[AM05] Al5As2P2Sb (#44): computed min. direct gap = 1.023 eV